DFT results

Hf2RuAl3 (space group R-3m) | r²SCAN | intensity reflection coefficient at 450 nm: 47 % | intensity reflection coefficient at 550 nm: 52 % | intensity reflection coefficient at 633 nm: 56 % | intensity reflection coefficient at 650 nm: 57 %